DFT results

## unsupported (-111) nanosheet comprising 6 cationic layers of m-ZrO2 (P21/c), bare, doped with 2 N for O and 1 O vacancy per 44 Å² cell, dopants in the second cation layer
one-shot HSE06 on r²SCAN+rVV10 orbitals and geometries results
remark: not checked against measurements; includes a move of the O vacancy to the surface
nitrogen incorporation energy with uptake of NH3 and release of H2O: 2.513 eV per N

## vacuum-separated HfO2 (001) slab containing 6 cation planes and constructed from the antipolar orthorhombic structure (space group Pbca), indexed on a 10.0 × 5.2 × 5.0 Å cell, bare, doped with 2 N for O and 1 O vacancy per 52 Å² cell, dopants in the second cation layer
one-shot HSE06 on r²SCAN+rVV10 orbitals and geometries results
remark: not checked against measurements; includes a move of the O vacancy to the surface
nitrogen incorporation energy with uptake of NH3 and release of H2O: 2.335 eV per N